According to r2SCAN+rVV10, stannite Ag$_{2}$CdGeSe$_{4}$ has a D$_{calc}$ of 5.72 g/cm³, a formation energy with respect to competing phases of 21 meV/atom and a cohesive energy (E$_{coh}$) of 3.15 eV per atom.